Calculated properties

crystal; space group; system; measured; method; remark; result
Ru2Co3Ni; Pm; at 1.5 GPa; -; r2SCAN; -; "a-axis lattice constant 6.044 angstrom; cell length b 2.592 angstrom; c-axis lattice parameter 9.296 angstrom; density ρ 10.32 g/cc; ⟨dNN⟩ 2.476 angstrom; shortest center-to-vertex distance in the Ni coordination polyhedron 2.457 angstrom"
GaBN2; P-6m2; at 2 GPa; -; HSE06+D3; -; calculated minimum direct energy gap 3.107 eV
PbZnTe2; P4/mmm; -; -; MACE-MPA-0 (machine-learned potential); -; E_form -0.19 eV per atom
RbZnSeH; R-3m; -; -; PBEsol+D3(BJ); -; cell volume per atom 21.5 Å³ per atom
full-Heusler ZrCo2Ga; -; +2% (001) biaxial strain; -; r2SCAN; -; net magnetic moment μ 0.26 μ_B/atom
BaAlInPo4; I222; -; -; r2SCAN; -; calculated band-gap energy 0.98 eV
ScHfP2; P4/mmm; -; -; r2SCAN; -; "density ρ 6.528 g/cc; ⟨dNN⟩ 2.620 angstrom; a-axis lattice constant 3.722 angstrom; c-axis lattice parameter 5.240 angstrom; average Hf-site bond length (6 nearest neighbors) 2.628 angstrom"
BaSrCdLaTe4; Imma; Imma configuration, 50% heteroatomic pairs; -; WC; doubtful: it includes the strain energy of another functional's geometry; total-energy difference E − E(ordered P2/m) 1.285 meV atom⁻¹
BaScRhO6; P-31c; -3% biaxial strain in the (0001) plane; -; r2SCAN; -; "largest single-site spin moment (m_max) 1.026 μ_B; E(ε) − E(0) 15.35 meV atom⁻¹; average in-plane stress (tensile positive) -5.080 GPa"
Ta6Te; C2/c; -; -; SevenNet-l3i5 (machine-learned potential); without LO-TO splitting; top zone-centre optical mode 267 cm-1
Fe3Co4Si; I4/mmm; -; -; PET-OMat-S (machine-learned potential); -; "modulus of rigidity (Hill average) 80.40 GPa; VRH-averaged elastic modulus E 210.0 GPa; elastic stiffness coefficient c11 318.4 GPa; elastic stiffness coefficient c12 58.85 GPa; elastic stiffness coefficient c13 158.8 GPa; elastic stiffness coefficient c33 235.6 GPa"
Ga2Al2As3Sb; R3m; -; -; B3LYP; -; calculated minimum direct energy gap 1.032 eV
Co6PtNi5; Immm; -; -; mTASK; -; net magnetic moment μ 1.35 μ_B/atom
Cd2PbO4; Pbam; -; -; MN12-SX; -; calculated minimum direct energy gap 1.347 eV
RhTeBr; P3m1; -; -; r2SCAN+rVV10; -; "elastic stiffness coefficient c33 27.69 GPa; elastic stiffness coefficient c44 8.65 GPa; isotropic Poisson ratio (VRH) 0.289"
LaCu3P2; P-3m1; -; -; RPA@r2SCAN; -; E_form -0.64 eV per atom
V5Se2; I4/mmm; -; -; LDA; -; DOS within ~0.2 eV of EF 1.009 states/eV per atom
CaLaZn; I4mm; -; -; PBEsol; -; bulk modulus K 32 GPa
MoAlF6; Fm-3m; -; -; HSE06; doubtful: it includes the strain energy of another functional's geometry; E_form -3.14 eV per atom
Na2TlPO4; I-42m; -; -; HSE06; -; E_form -2.05 eV per atom
L12 Ni3Al; -; -; formation enthalpy -153.1 kJ/mol, or -0.3967 eV/atom (cubic, 298 K); PBEsol; -; E_form -0.45 eV per atom
SrLa2SnO6; R3; +1% (0001) biaxial strain; -; PBEsol; -; average electron effective mass 0.54 m_e
rock-salt NbC; Fm-3m; -1.6% biaxial strain in the (110) plane; -; MACE-MPA-0 (machine-learned potential); -; "E(ε) − E(0) 11.40 meV atom⁻¹; average in-plane stress (tensile positive) -10.21 GPa"
MgZnHfO4; Cm; -; -; r2SCAN; -; cell volume per atom 12.8 Å³ per atom